DFT results

HSE06 gives a Pd substitutional on Rh (site 1 of 2) in Al₆CuNi₂Rh₃ (C2/m) (1/9 substitution) a ΔE_sub of 0.66 eV.

HSE06 predicts that ordered Ga₀.₅Al₀.₅P₀.₂₅Sb₀.₇₅(0 1 0) (Cm) (slab thickness = 4.2 Å) has an electron affinity (EA) of 3.46 eV.

r²SCAN+rVV10 predicts that laurionite-type BaHOCl(0 1 0) (slab thickness = 11.9 Å) has a theoretical energy gap of 5.06 eV.

PBEsol gives ZnCaSO (Pmm2) (remark: doubtful) a harmonic mean of the directional hole effective masses of 0.582 mₑ.